Q: What does r²SCAN+rVV10 give for a Si atom (in Cl2HSi; bonded to H and 2 Cl, and to O of the surface) of reacted SiHCl3 (split into Cl2HSi (on O) and Cl (on In)) on bare (111) surface of cubic bixbyite In2O3 (coverage 0.56 per nm²) (remark: other products may be lower)?
A: The Si–H bond length is 1.47 Å, the min. Si-Cl bond distance is 2.02 Å, the length of the longest silicon–chlorine bond is 2.11 Å, the adsorbate–surface Si–O bond length is 1.61 Å and the height above the topmost non-hydrogen atom of the adsorbate-free surface is 1.7 Å.